DFT results

| crystal | space group | functional | result |
|---|---|---|---|
| W₃Mo₁₃ | Amm2, #38 | r2SCAN meta-GGA | states at Fermi level with spin-orbit coupling 0.49 per eV per atom |
| Ba₄FeTa₁₀O₃₀ | Imm2, #44 | r2SCAN+U | electrons per atom (filled shells, O 2p) 5.0; band centre from the valence band top (filled shells, O 2p) -3.34 eV |
| Ca2CuZn3Ga4 | P-4m2 | r2SCAN meta-GGA | nearest neighbours (Zn–Ga) 2.48 Å; nearest neighbours (Cu–Ga) 2.49 Å; nearest neighbours (Ca–Ga) 3.19 Å |
| SrSe₃ | P4̄2₁m, #113 | r2SCAN+rVV10 | distance to the next valence band 0.00 eV |
| Ba₂LaAlTe₅ | Cmc2₁, #36 | r2SCAN+rVV10 | elastic constant (C44) 10.9 GPa; elastic constant (C55) 29.8 GPa; elastic constant (C66) 18.3 GPa |
| Fe₃NiRh₄ | Pmmm, #47 | r2SCAN meta-GGA | volume 13.2 Å³ per atom |
| Li₄NiPtO₆ | C2, #5 | r2SCAN+U | formation energy -1.59 eV per atom |
| Li₂HgS₂ | C2/m, #12 | HSE06 hybrid DFT | calculated least direct gap 3.71 eV; calculated band gap with spin-orbit coupling 3.43 eV; calculated least direct gap with spin-orbit coupling 3.73 eV |
| La3Ru4Ge4 | I-43m | r2SCAN meta-GGA | unscreened plasma energy of free electrons 2.94 eV; lowest plasmon 13.81 eV; sunlight absorbed by an opaque piece 50 %; daylight through a 10 nm film 23 %; mean interband ε2 from 800 to 2500 nm 16 |
| FePt4 | R-3m | r2SCAN meta-GGA | colour CIELAB (L*) 87; colour CIELAB (a*) 1; colour CIELAB (b*) 5; colour CIELAB (C*) 5 |
| La4GaGe3 | Pmm2 | r2SCAN meta-GGA | mean Bader basin volume (La) 26.1 Å³; mean Bader basin volume (Ga) 26.9 Å³; mean Bader basin volume (Ge) 29.0 Å³ |
| Y₄GeTe₂S | P2/m, #10 | r2SCAN+rVV10 | absorption of a small sphere in water (400 to 700 nm) 16 μm²/μm³; absorption of a small sphere in water (700 to 1350 nm) 12 μm²/μm³ |
| MgMn₆(PO₄)₆ | P1, #1 | r2SCAN+U | calculated least direct gap 1.03 eV |
| RhGa₂Ge | Cmcm, #63 | r2SCAN meta-GGA | field gradient Vzz (Rh) 2.96 ×10²¹ V/m²; field gradient's asymmetry (Rh) 0.17; field gradient Vzz (Ga) -5.75 ×10²¹ V/m²; field gradient's asymmetry (Ga) 0.48; quadrupole coupling size (Ga) 23.8 MHz; highest NQR line (Ga) 12.3 MHz |
| Ca₃CuZn | C2/m, #12 | r2SCAN meta-GGA | states at the Fermi level 0.73 per eV per atom |
| MnRh₃In₂ | P3̄m1, #164 | r2SCAN meta-GGA | magnetisation 0.59 T; spin polarisation at Fermi level -7 % |